## Cu₃Ga₂Sb₃ [P4/mmm]
r²SCAN+rVV10 results
net magnetic moment μ: 0.00 μ_B/atom

## VOF [Cmmm]
r²SCAN+U results
calculated bandgap energy: 0.19 eV

## U₂TiC₂ [C2/m]
DFT-r2SCAN results
net magnetic moment μ: 0.12 μ_B/atom

## Zn₃Sn₃P₄ [P1]
r²SCAN+rVV10 results
calculated bandgap energy: 0.15 eV

## Ba₃Ni₂O₅ [P222₁]
r²SCAN+U results
E_f: -2.07 eV atom⁻¹

## Sr3(AsO4)2 [R-3m]
DFT-HSE06 results
calculated bandgap energy: 6.23 eV

## Sc₂BeC₂ [I4/mmm]
r²SCAN+rVV10 results
E_f: -0.51 eV atom⁻¹

## Heusler Co₂MnSi
DFT-r2SCAN results
shear modulus: 129 GPa
Young's modulus E: 328 GPa

## In4Si [R-3m]
DFT-r2SCAN results
mean atomic volume: 26.2 Å^3/atom

## VCrCo₂Si₂ [P6̄2m], (101̄2) surface plane
DFT-r2SCAN results
work function φ: 4.13 eV

## zinc-blende GaAs, (311) surface plane
DFT-r2SCAN results
surface energy per unit area: 0.90 J/m^2
measured: GaAs (zinc-blende, F-43m): surface energy = 0.86 J/m² ((110) face)

## Sr₂AsI [R3̄m]
DFT-r2SCAN results
mean atomic volume: 36.2 Å^3/atom

## LiTaSi₂N₄ [P6₃/mmc]
DFT-r2SCAN results
mean atomic volume: 9.8 Å^3/atom

## Re3Fe2B [P63/mmc]
DFT-r2SCAN results
mean atomic volume: 12.6 Å^3/atom

## BeSnBi₂ [P3̄m1]
r²SCAN+rVV10 results
net magnetic moment μ: 0.00 μ_B/atom

## Sc2RhO5 [Pmn21]
DFT-r2SCAN results
mean atomic volume: 11.8 Å^3/atom